Calculated properties

crystal & case & theory & remark & result \\
\hline
O_i near the a-Al$_2$O$_3$/a-InGaZnO$_4$ interface & interface 2, 1.5 Å into a-InGaZnO$_4$, bonds to 1 Al + 1 O (q = 0) and to 1 Al + 2 In (q = -2) & HISS & one site in one model; a metastable level in HSE06; includes a wider rearrangement of the stack; not converged with the cell's size; the same calculation in HSE06 missed its lab check & (-1/-2) charge transition level above the VBM of amorphous InGaZnO$_4$ 1.63 eV \\
monoclinic gallia & Fe–Li defect pair (Fe$_\text{Ga}$–Li$_\text{Ga}$), charge 0, spin 5/2, on the Ga site with 4 O at a mean 1.84 Å and the Ga site with 6 O at a mean 2.00 Å, about C1 symmetry, nucleus: O with 2 Ga at 1.83 to 1.98 Å and 1 Fe at 1.94 Å, 1.94 Å from the atom with the most spin & DD-PBE0 on HSE06 geometries & - & isotropic ¹⁷O hyperfine constant A$_{iso}$ -12.9 MHz; ¹⁷O anisotropic hfi parameter (A∥ − a)/2 -1.90 MHz; e²qQ/h for ¹⁷O 5.15 MHz; net spin within the atom's Voronoi cell 0.115 electrons \\
pre-reactive complex for the protonolysis reaction In(CH$_3$)$_3$ + CH$_3$CH$_2$OH → In(CH$_3$CH$_2$O)(CH$_3$)$_2$ + CH$_4$ in the gas phase & spin multiplicity 1 & r²SCAN-D4//ωB97X-D3(BJ) & not checked against measurements & H − H(separated reactants) at 298 K -50.5 kJ mol⁻¹ \\
clean monoclinic ZrO$_2$(001) & ordered monolayer of the thiol C4H10S (R-SH → RS* + H*, R = butyl, H* on a surface anion), 3.73 molecules per square nanometre, with 1 in the computational cell & r²SCAN+rVV10 on rev-vdW-DF2 geometries & not checked against measurements; the surface may rebuild to a lower form & reaction energy per molecule relative to the uncoated surface and gas-phase molecules (negative = favorable) -1.89 eV \\